| Crystal | Symmetry | Method | Remark | Result |
|---|---|---|---|---|
| orthorhombic Cr3Fe2Al6 | Immm, orthorhombic | MACE-MPA-0 (machine-learned potential) | - | highest zone-center phonon frequency of the computed cell 288.3 1/cm |
| tetragonal CsNa3La2Ru2O12 | P-4m2, tetragonal | SevenNet-l3i5 (machine-learned potential) | - | highest zone-center phonon frequency of the computed cell 724.1 1/cm |
| orthorhombic BaSrPt4GeSb3 | I2_12_12_1, orthorhombic | SevenNet-l3i5 (machine-learned potential) | - | highest zone-center phonon frequency of the computed cell 168.3 1/cm |
| tetragonal Cs2AgPbBr5Cl | I4mm, tetragonal | SevenNet-0 (machine-learned potential) | - | highest zone-center phonon frequency of the computed cell 161.1 1/cm |
| Pd3PtCu4 | Im-3m | EAM (force field) | - | highest zone-center phonon frequency of the computed cell 246.9 1/cm; mixing energy relative to PdCu and PtCu in the Pm-3m structure 35.83 meV atom⁻¹ |
| orthorhombic Sr2Cu2SbAs | Imma, orthorhombic | SevenNet-l3i5 (machine-learned potential) | - | highest zone-center phonon frequency of the computed cell 154.4 1/cm; mixing energy relative to SrCuAs and SrCuSb in the P4/nmm structure 14.20 meV atom⁻¹ |
| orthorhombic KCa2BiO5 | Immm, orthorhombic | DFT-PBEsol | - | highest zone-center phonon frequency of the computed cell 650.5 1/cm |
| Ca2AgAu3Ge2S8 | P2 | PET-OMAD-S (machine-learned potential) | - | highest zone-center phonon frequency of the computed cell 376.9 1/cm |
| IrNiCuAl2Ga | I4mm | SevenNet-0 (machine-learned potential) | doubtful: it relaxed to a cell whose proportions differ from the given one's by over 8% | highest zone-center phonon frequency of the computed cell 322.5 1/cm; mixing energy relative to IrNiCuAl3 and IrNiCuGa3 in the P4mm structure 19.96 meV atom⁻¹ |
| orthorhombic BaSnO2 | Pmmn, orthorhombic | MACE-MPA-0 (machine-learned potential) | - | highest zone-center phonon frequency of the computed cell 621.4 1/cm |
| rhombohedral Bi2PbSnO6 | R3, rhombohedral | MACE-MPA-0 (machine-learned potential) | - | highest zone-center phonon frequency of the computed cell 502.9 1/cm |
| orthorhombic Co2CuAg3Al4 | Amm2, orthorhombic | SevenNet-0 (machine-learned potential) | - | highest zone-center phonon frequency of the computed cell 286.0 1/cm |